DFT results

At the r2SCAN level, the Mössbauer hyperfine parameters of 99Ru in CoRuF<sub>6</sub> (#148) shows an isomer shift against Ru metal (Ru) of -0.39 mm/s, a quadrupole coupling (Ru) of 1.82 mm/s, a field gradient Vzz (Ru) of 23.5 ×10²¹ V/m² and a field gradient's asymmetry (Ru) of 0.00.
According to r2SCAN, the Mössbauer hyperfine parameters of 99Ru in CaRu<sub>4</sub>P<sub>12</sub> skutterudite has an isomer shift against Ru metal (Ru) of -0.22 mm/s, a quadrupole coupling (Ru) of 0.75 mm/s, a field gradient Vzz (Ru) of 9.71 ×10²¹ V/m² and a field gradient's asymmetry (Ru) of 0.00.
At the r2SCAN level, the 99Ru Mössbauer spectrum of Ba2RuPdGa6 (R-3m) shows an isomer shift against Ru metal (Ru) of -0.35 mm/s, a quadrupole coupling (Ru) of 0.00 mm/s, a field gradient Vzz (Ru) of -0.034 ×10²¹ V/m² and a field gradient's asymmetry (Ru) of 0.00.
At the r2SCAN level, the Mössbauer hyperfine parameters of 99Ru in ScRuAl (#62) shows an isomer shift against Ru metal (Ru) of 0.04 mm/s, a quadrupole coupling (Ru) of -0.49 mm/s, a field gradient Vzz (Ru) of -6.29 ×10²¹ V/m² and a field gradient's asymmetry (Ru) of 0.29.
At the r2SCAN level, the Mössbauer hyperfine parameters of 99Ru in Ba<sub>2</sub>RuNbO<sub>6</sub> (#225) shows an isomer shift against Ru metal (Ru) of -0.57 mm/s and a quadrupole coupling (Ru) of 0.00 mm/s.
According to r2SCAN, the Mössbauer hyperfine parameters of 99Ru in BaLa<sub>2</sub>MgRu (#123) has an isomer shift against Ru metal (Ru) of -0.10 mm/s, a quadrupole coupling (Ru) of -1.29 mm/s, a field gradient Vzz (Ru) of -16.7 ×10²¹ V/m² and a field gradient's asymmetry (Ru) of 0.00.
At the r2SCAN level, the Mössbauer hyperfine parameters of 99Ru in Sc<sub>8</sub>RuIr<sub>2</sub> (#12) shows an isomer shift against Ru metal (Ru) of 0.22 mm/s, a quadrupole coupling (Ru) of 0.48 mm/s, a field gradient Vzz (Ru) of 6.23 ×10²¹ V/m² and a field gradient's asymmetry (Ru) of 0.80.
According to r2SCAN, the 99Ru Mössbauer spectrum of Na2Ba6Ru2V2O17 (P63/mmc) has an isomer shift against Ru metal (Ru) of 0.09 mm/s, a quadrupole coupling (Ru) of -0.11 mm/s, a field gradient Vzz (Ru) of -1.39 ×10²¹ V/m² and a field gradient's asymmetry (Ru) of 0.04.
At the r2SCAN level, the 99Ru Mössbauer spectrum of Y3Ru (Cmcm) shows an isomer shift against Ru metal (Ru) of 0.21 mm/s, a quadrupole coupling (Ru) of -0.39 mm/s, a field gradient Vzz (Ru) of -5.07 ×10²¹ V/m² and a field gradient's asymmetry (Ru) of 0.45.
According to r2SCAN, the Mössbauer hyperfine parameters of 99Ru in Y<sub>2</sub>RuAg<sub>2</sub> (#139) has an isomer shift against Ru metal (Ru) of -0.15 mm/s, a quadrupole coupling (Ru) of 0.12 mm/s, a field gradient Vzz (Ru) of 1.57 ×10²¹ V/m² and a field gradient's asymmetry (Ru) of 0.00.
At the r2SCAN level, the Mössbauer hyperfine parameters of 99Ru in Ni<sub>2</sub>RuPtAl<sub>4</sub> (#166) shows an isomer shift against Ru metal (Ru) of -0.28 mm/s, a quadrupole coupling (Ru) of -0.31 mm/s, a field gradient Vzz (Ru) of -4.06 ×10²¹ V/m² and a field gradient's asymmetry (Ru) of 0.00.
At the r2SCAN level, the Mössbauer hyperfine parameters of 99Ru in Y<sub>2</sub>NiRu (#225) shows an isomer shift against Ru metal (Ru) of 0.03 mm/s and a quadrupole coupling (Ru) of 0.00 mm/s.
According to r2SCAN, the Mössbauer hyperfine parameters of 99Ru in Ru<sub>2</sub>AlSb (#225) has an isomer shift against Ru metal (Ru) of -0.65 mm/s and a quadrupole coupling (Ru) of 0.00 mm/s.
According to r2SCAN+rVV10, the 99Ru Mössbauer spectrum of KRuP (P4/nmm) has an isomer shift against Ru metal (Ru) of -0.37 mm/s, a quadrupole coupling (Ru) of 0.54 mm/s, a field gradient Vzz (Ru) of 6.93 ×10²¹ V/m² and a field gradient's asymmetry (Ru) of 0.00.
At the r2SCAN level, the Mössbauer hyperfine parameters of 99Ru in Y<sub>2</sub>MnRuSi<sub>2</sub> (#115) shows an isomer shift against Ru metal (Ru) of -0.25 mm/s, a quadrupole coupling (Ru) of -0.15 mm/s, a field gradient Vzz (Ru) of -1.96 ×10²¹ V/m² and a field gradient's asymmetry (Ru) of 0.00.
At the r2SCAN+rVV10 level, the Mössbauer hyperfine parameters of 99Ru in C<sub>6</sub>H<sub>18</sub>O<sub>6</sub>P<sub>3</sub>RuS<sub>6</sub> (#15) shows an isomer shift against Ru metal (Ru) of -0.59 mm/s, a quadrupole coupling (Ru) of -1.31 mm/s, a field gradient Vzz (Ru) of -16.9 ×10²¹ V/m² and a field gradient's asymmetry (Ru) of 0.03.
According to r2SCAN, the Mössbauer hyperfine parameters of 99Ru in HfRuIrAl (#216) has an isomer shift against Ru metal (Ru) of -0.42 mm/s and a quadrupole coupling (Ru) of 0.00 mm/s.
At the r2SCAN level, the Mössbauer hyperfine parameters of 99Ru in Sc<sub>4</sub>NiRu<sub>2</sub>Zn (#166) shows an isomer shift against Ru metal (Ru) of 0.11 mm/s, a quadrupole coupling (Ru) of -0.08 mm/s, a field gradient Vzz (Ru) of -1.06 ×10²¹ V/m² and a field gradient's asymmetry (Ru) of 0.00.
According to r2SCAN, the 99Ru Mössbauer spectrum of Bi2CoRuO8 (Cmmm) has an isomer shift against Ru metal (Ru) of -0.13 mm/s, a quadrupole coupling (Ru) of 0.65 mm/s, a field gradient Vzz (Ru) of 8.44 ×10²¹ V/m² and a field gradient's asymmetry (Ru) of 0.75.
At the r2SCAN level, the 99Ru Mössbauer spectrum of Sr3Ru4Ga4 (I-43m) shows an isomer shift against Ru metal (Ru) of -0.23 mm/s, a quadrupole coupling (Ru) of -0.51 mm/s, a field gradient Vzz (Ru) of -6.53 ×10²¹ V/m² and a field gradient's asymmetry (Ru) of 0.00.
At the r2SCAN level, the Mössbauer hyperfine parameters of 99Ru in Y<sub>3</sub>Ru<sub>2</sub>Ge<sub>2</sub> (#57) shows an isomer shift against Ru metal (Ru) of -0.18 mm/s, a quadrupole coupling (Ru) of 1.21 mm/s, a field gradient Vzz (Ru) of 15.6 ×10²¹ V/m² and a field gradient's asymmetry (Ru) of 0.56.
At the r2SCAN level, the Mössbauer hyperfine parameters of 99Ru in Fe<sub>2</sub>RuPt<sub>9</sub> (#123) shows an isomer shift against Ru metal (Ru) of -0.43 mm/s, a quadrupole coupling (Ru) of -0.19 mm/s, a field gradient Vzz (Ru) of -2.43 ×10²¹ V/m² and a field gradient's asymmetry (Ru) of 0.00.
According to r2SCAN, the 99Ru Mössbauer spectrum of V2MoRu (P4/mmm) has an isomer shift against Ru metal (Ru) of 0.13 mm/s, a quadrupole coupling (Ru) of 0.49 mm/s, a field gradient Vzz (Ru) of 6.28 ×10²¹ V/m² and a field gradient's asymmetry (Ru) of 0.00.
According to r2SCAN, the Mössbauer hyperfine parameters of 99Ru in W<sub>5</sub>RuPt<sub>4</sub> (#123) has an isomer shift against Ru metal (Ru) of 0.10 mm/s, a quadrupole coupling (Ru) of 0.10 mm/s, a field gradient Vzz (Ru) of 1.30 ×10²¹ V/m² and a field gradient's asymmetry (Ru) of 0.00.
According to r2SCAN, the 99Ru Mössbauer spectrum of TaV2Ru (F-43m) has an isomer shift against Ru metal (Ru) of 0.19 mm/s and a quadrupole coupling (Ru) of 0.00 mm/s.
At the r2SCAN level, the Mössbauer hyperfine parameters of 99Ru in Sc<sub>3</sub>Ru<sub>2</sub>PtGa<sub>3</sub> (#189) shows an isomer shift against Ru metal (Ru) of -0.06 mm/s, a quadrupole coupling (Ru) of 0.44 mm/s, a field gradient Vzz (Ru) of 5.74 ×10²¹ V/m² and a field gradient's asymmetry (Ru) of 0.00.
According to r2SCAN, the 99Ru Mössbauer spectrum of Ta2Nb3Ru (Cmmm) has an isomer shift against Ru metal (Ru) of 0.03 mm/s, a quadrupole coupling (Ru) of -0.25 mm/s, a field gradient Vzz (Ru) of -3.26 ×10²¹ V/m² and a field gradient's asymmetry (Ru) of 0.48.
According to r2SCAN, the Mössbauer hyperfine parameters of 99Ru in Ru<sub>3</sub>S<sub>8</sub> (#148) has an isomer shift against Ru metal (Ru) of -0.43 mm/s, a quadrupole coupling (Ru) of 0.30 mm/s, a field gradient Vzz (Ru) of 3.92 ×10²¹ V/m² and a field gradient's asymmetry (Ru) of 0.38.
At the r2SCAN level, the Mössbauer hyperfine parameters of 99Ru in Ta<sub>3</sub>FeRu<sub>2</sub> (#123) shows an isomer shift against Ru metal (Ru) of 0.02 mm/s, a quadrupole coupling (Ru) of -0.09 mm/s, a field gradient Vzz (Ru) of -1.15 ×10²¹ V/m² and a field gradient's asymmetry (Ru) of 0.00.
According to r2SCAN, the 99Ru Mössbauer spectrum of LaCrRuO6 (P-1) has an isomer shift against Ru metal (Ru) of 0.05 mm/s, a quadrupole coupling (Ru) of 0.48 mm/s, a field gradient Vzz (Ru) of 6.19 ×10²¹ V/m² and a field gradient's asymmetry (Ru) of 0.34.
At the r2SCAN level, the 99Ru Mössbauer spectrum of Sr2GdCu2RuO8 (P4/mbm) shows an isomer shift against Ru metal (Ru) of -0.04 mm/s, a quadrupole coupling (Ru) of -0.99 mm/s, a field gradient Vzz (Ru) of -12.8 ×10²¹ V/m² and a field gradient's asymmetry (Ru) of 0.00.
According to r2SCAN, the 99Ru Mössbauer spectrum of CaRuF6 (P312) has an isomer shift against Ru metal (Ru) of -0.33 mm/s, a quadrupole coupling (Ru) of 1.92 mm/s, a field gradient Vzz (Ru) of 24.8 ×10²¹ V/m² and a field gradient's asymmetry (Ru) of 0.05.